Ca2AlTaO6 in Fm-3m was studied in MACE-MPA-0 (machine-learned potential), where its formation energy equals -3.18 eV/atom. BVO4 in I4_1/amd was studied in r2SCAN, where its formation energy equals -2.38 eV/atom. LiHfPdIn in F-43m was studied in PBEsol, where its formation energy equals -0.57 eV/atom. SrMg6Y in P4/mmm was studied in PET-MAD-S 1.6 (machine-learned potential), where its formation energy equals -0.01 eV/atom. Within PBEsol, V2Ag2C in R-3m is found to have a formation energy of -0.22 eV/atom. Within PBEsol, AuGaSnS4 in I-4 is found to have a formation energy of -0.38 eV/atom. Within r2SCAN, Y4CNO2 in I4/mmm is found to have a formation energy of -2.31 eV/atom. In2GaN3 in Pm was studied in PBEsol, where its formation energy equals -0.14 eV/atom. NbAu in P4/nmm was studied in HSE06, where its formation energy equals -0.12 eV/atom. Within HSE06, ordered VGe0.25Sn0.75 in P-43m (remark: not the ground state) is found to have a formation energy of 0.90 eV/atom. Within HSE06, Pd9Al2Cd in P-3m1 is found to have a formation energy of -0.61 eV/atom. SrPtSb in P6_3/mmc was studied in PET-OMAD-S (machine-learned potential), where its formation energy equals -0.91 eV/atom. Ga3SiCN3 in Pm was studied in PBEsol, where its formation energy equals -0.56 eV/atom. Within MS0, TiPtAl in P6_3/mmc is found to have a formation energy of -1.04 eV/atom. MgNb2Rh3 in P4/mmm was studied in optB88-vdW, where its formation energy equals -0.47 eV/atom. Within r2SCAN, Pt7Pd in Fm-3m is found to have a formation energy of -0.01 eV/atom.